Calculated properties

(H3O)Al(H5O2)F5·2H2O (0 1 0) (Pc), a half-occupied layer of H4F2 termination above 2 H by r2SCAN+rVV10 → shift of the outer F atoms toward the vacuum, relative to the slab midplane -0.11 angstrom
ZrSnF6 (P2/c), F_i center by r2SCAN+rVV10 with HSE06 band edges → transition level ε(+1/-1) measured from the VBM 1.78 eV, transition level ε(+1/-1) measured down from the CBM 3.24 eV
zinc-blende BeS (F-43m), (110) surface, ending in BeS over BeS by DFT-r2SCAN → shift of the outer Be atoms toward the vacuum, relative to the slab midplane -0.38 angstrom, shift of the outer S atoms toward the vacuum, relative to the slab midplane 0.09 angstrom
Co3Pt5 (P4/mmm), (100) surface, ending in half a plane of Co2Pt2 over CoPt3 by DFT-r2SCAN → surface energy 2.22 J m⁻²
Sr3GaN3 (P6_3/m), neutral V_N center, N-rich by DFT-r2SCAN → formation energy of the unrelaxed defect 1.74 eV
InGaZnO4 (P2/m), W on In's site next to interstitial H, an ordered alloy by DFT-HSE06 (remark: W_In–H_i(+4) may not be converged; shallow levels aren't counted) → max. stable charge state 4 e
AgCoPaO4 (Imma), silver vacancy migration, ion charge: 1, path: the easiest that leads in all three directions by r2SCAN+U on a learned potential's paths → energy barrier for 3D migration 0.52 eV
SrCaZn2F8 (1 0 1) (I-4), F termination above Zn, from the bulk band edges by DFT-r2SCAN → electron affinity (EA) 2.74 eV
Ba2MgSeO6 (1 0 0) (Fm-3m), O termination above 2 Ba, from the bulk band edges by DFT-r2SCAN → valence band maximum below the vacuum level 3.66 eV
CaBiO(CO3)F (Pcca), F on O's site, site 4d at 0.25 0 0.0 by r2SCAN with HSE06 band edges (remark: The perfect crystal gains by a distortion that a defect or a carrier set off in another calculation, so it is probably unstable at 0 K, and these numbers are for the undistorted form) → transition level ε(+1/-1) measured from the VBM 3.81 eV, transition level ε(+1/-1) measured down from the CBM 0.22 eV
tetragonal YOF (1 0 1), OF termination above Y by DFT-r2SCAN → surface energy 0.82 J m⁻²
CuAu-ordered GaAlAs2 (P-4m2) by DFT-r2SCAN → energy above the convex hull 4 meV/atom, cohesive energy 3.58 eV per atom, theoretical density 4.48 g/cm³